DFT results

K3SeO4F in I4/mcm, Cl-for-F substitution, 1 in 4; r2SCAN+D3(BJ) (remark: doubtful: the cell isn't fully relaxed); computed widest gap in the density of states around EF: 4.967 eV; computed E_LUMO − E_HOMO: 4.967 eV
BiAg3Au4 in Pmma; AM05 (remark: doubtful); density of states N(E) averaged over approximately EF ± 0.4 eV: 0.275 states/eV per atom
Ca3Pd4Al4 in I-42m, neutral Ca vacancy, 33-atom cell, from the pure elements; PET-OMAD-S (machine-learned potential); E_form: 2.68 eV
NiTe (nickel(II) telluride) in R3m, (11-20) surface plane, 20.7 Å film; DFT (r2SCAN); density of states N(E) averaged over approximately EF ± 0.2 eV: 0.511 states/eV per atom